Q: What does RPBE//rev-vdW-DF2 give for cyclo[C(CCH)CHCHCHCHCH]_ads → cyclo[C(CCH)CCHCHCHCH]_ads + H_ads at the molybdenum (110) surface (remark: not checked against measurements)?
A: The reaction energy for separately adsorbed reactants and products is 0.20 eV.

Q: What does r²SCAN+rVV10 give for the etch step (*O)Si(OH)3 + H3PO4(g) → *OH + Si(OH)3(OPO(OH)2)(g) (H3PO4 breaking the last Si-O back bond; once the site has reacted with 2 H2O) on α-cristobalite SiO₂ cut along the (101) plane and hydroxylated to 4.9 Q³ Si–OH groups per nm² (1.63 nm² cell)?
A: The E_HOMO (slab, before reaction, vs. vacuum) is -8.26 eV, the energy of the lowest unoccupied state of the initial slab, referenced to vacuum is -1.62 eV, the E_HOMO of the reacted slab (E_vac = 0, any gas product removed) is -7.75 eV and the slab LUMO energy vs. vacuum after reaction, with any gas-phase product removed is -1.31 eV.

Q: What does DD-PBE0 on HSE06 geometries give for a Si vacancy in zircon (ZrSiO₄) (charge -3, spin 1/2, about Cs symmetry, nucleus: Zr with 8 O at 2.06 to 2.27 Å, 2.06 Å from the atom with the most spin) (remark: this charge is never the stable one)?
A: The net unpaired spin inside the atomic Voronoi polyhedron is -0.006 electrons.

Task: estimate the r²SCAN+rVV10 result for a B atom (bonded to 3 Cl, and to Si of the surface) of intact adsorbed BCl3 on bare Si(100), with buckled dimers (p(2×2)) (coverage 0.85 per nm²) (remark: at best metastable, as a reacted form is lower).
Answer: B-Cl bond length (min) 1.83 Å, length of the longest boron–chlorine bond 1.90 Å, B–Si(surf) bond length 2.04 Å and height relative to the topmost heavy atom of the surface before adsorption 1.6 Å